Within r²SCAN, a neutral Agᵢ center in Cu₂Ag₅ (C2/m, #12) (35 atoms per supercell) is found to have a density of states within about 0.4 eV of the Fermi level of 0.271 states/eV per atom.